Computed values

r2SCAN+SOC predicts that Cu substituting for Zn (8-fold site) in BaMg6Zn4 (P-6m2) (1 in 12) has a density of states within about 0.4 eV of the Fermi level of 0.402 states/eV per atom. r2SCAN+D3(BJ) predicts that MoNbTa$_2$S$_8$ (Pmm2) has a density of states within about 0.4 eV of the Fermi level of 0.514 states/eV per atom. r2SCAN gives the neutral helium interstitial in PtPdGe (P4/nmm) (supercell size: 24 atoms) a density of states within about 0.4 eV of the Fermi level of 0.200 states/eV per atom. MS1 gives a neutral rhodium vacancy (14-fold site) in Rh$_5$VMg$_2$B$_2$ (P4/mbm) (supercell size: 40 atoms) (remark: doubtful: a label or description may not fit the structure that was computed) a density of states within about 0.4 eV of the Fermi level of 0.341 states/eV per atom, a spin polarisation near the Fermi level of 24.16 %, a net spin moment of the cell of 3.239 μB and a largest spin moment on one atom of 1.114 μB. r2SCAN predicts that a ruthenium atom occupying an iron lattice site in Heusler Fe$_2$MnSi (1 in every 16 substituted) (remark: doubtful) has a density of states within about 0.4 eV of the Fermi level of 0.577 states/eV per atom, a spin polarisation near the Fermi level of 69.42 %, a net spin moment of the cell of 24.09 μB and a largest spin moment on one atom of 2.757 μB. HSE06 predicts that Rh$_6$BaSi$_4$ (P$\bar{6}$m2) has a density of states within about 0.4 eV of the Fermi level of 0.255 states/eV per atom, a shear modulus (Hill average) of 85.32 GPa, a Young's modulus (Hill average) of 223.2 GPa, an elastic constant C11 of 296.9 GPa, an elastic constant C12 of 116.0 GPa and an elastic constant C13 of 158.9 GPa. PBEsol predicts that a neutral yttrium vacancy in In$_5$CuY (P4/mmm) (supercell size: 28 atoms) has a density of states within about 0.4 eV of the Fermi level of 0.461 states/eV per atom. PBEsol predicts that a neutral zirconium vacancy (site 2 of 2) in Zr$_3$CaN$_4$ (P6$_3$/mmc) (supercell size: 48 atoms) has a density of states within about 0.4 eV of the Fermi level of 0.210 states/eV per atom. HSE06 gives a lead atom occupying a titanium lattice site in β-AuTi$_3$ (Pm$\bar{3}$n) (1 in every 24 substituted) a density of states within about 0.4 eV of the Fermi level of 0.657 states/eV per atom. PBEsol gives CaCu12 (C2/m) a density of states within about 0.4 eV of the Fermi level of 0.317 states/eV per atom. PBEsol gives a scandium atom occupying a nickel lattice site in rhombohedral NiLaO$_3$ (1 in every 8 substituted) a density of states within about 0.4 eV of the Fermi level of 0.303 states/eV per atom, a spin polarisation near the Fermi level of -5.11 %, a net spin moment of the cell of 0.955 μB and a largest spin moment on one atom of 0.140 μB. r2SCAN gives Al$_2$CoFeMn$_2$ (P4mm) (remark: doubtful: the cell isn't fully relaxed) a density of states within about 0.4 eV of the Fermi level of 0.459 states/eV per atom, a spin polarisation near the Fermi level of -24.14 %, a largest spin moment on one atom of 3.611 μB and an energy of mixing from MnFeAl and MnCoAl in the P4/nmm structure of -109.4 meV/atom.